Calculated properties

1. beta-silicon nitride, point defect In_Si, charge -3, In relaxed off the site, like an interstitial beside a vacancy, no free-carrier scattering, 1e20 defects/cm³, averaged over directions: PBEsol (partly with r2SCAN force constants) + T-matrix and Boltzmann transport (remark: the same calculation in r2SCAN missed its lab check on dopants that give free carriers; the defect's scattering is probably a little low; this method makes the pure crystal's conductivity far too high) thermal resistivity increment ΔW (300 K) 14 m K/kW